Simulation summary

La1 O6 Pa1 Ra2 [Fm-3m] by r²SCAN => ⟨q_Bader⟩(Ra) 1.63 e, ⟨q_Bader⟩(La) 2.10 e, ⟨q_Bader⟩(Pa) 2.89 e, ⟨q_Bader⟩(O) -1.37 e
Pt3Cu2Zn [P-3m1] by r²SCAN => ⟨q_Bader⟩(Pt) -0.50 e, ⟨q_Bader⟩(Cu) 0.40 e, ⟨q_Bader⟩(Zn) 0.70 e
HgIn2IBr [C2/m] by r2SCAN+rVV10 => ⟨q_Bader⟩(Hg) -0.10 e, ⟨q_Bader⟩(In) 0.64 e, ⟨q_Bader⟩(I) -0.52 e, ⟨q_Bader⟩(Br) -0.66 e
Mn1 O2 Se2 Y2 [C2/m] by r²SCAN => ⟨q_Bader⟩(Y) 2.12 e, ⟨q_Bader⟩(Mn) 1.32 e, ⟨q_Bader⟩(O) -1.42 e, ⟨q_Bader⟩(Se) -1.36 e
ZnCl2 [I-42d] by r2SCAN+rVV10 => ⟨q_Bader⟩(Zn) 1.18 e, ⟨q_Bader⟩(Cl) -0.59 e
Ti4CN [P2/m] by r²SCAN => ⟨q_Bader⟩(Ti) 1.00 e, ⟨q_Bader⟩(C) -2.11 e, ⟨q_Bader⟩(N) -1.88 e
Ba2 Ca1 In1 Te5 [Cmc21] by r2SCAN+rVV10 => ⟨q_Bader⟩(Ba) 1.41 e, ⟨q_Bader⟩(Ca) 1.45 e, ⟨q_Bader⟩(In) 0.77 e, ⟨q_Bader⟩(Te) -1.01 e
Au3 Ba2 Ga4 Sb1 [P-4m2] by r²SCAN => ⟨q_Bader⟩(Ba) 1.29 e, ⟨q_Bader⟩(Au) -1.06 e, ⟨q_Bader⟩(Ga) 0.25 e, ⟨q_Bader⟩(Sb) -0.40 e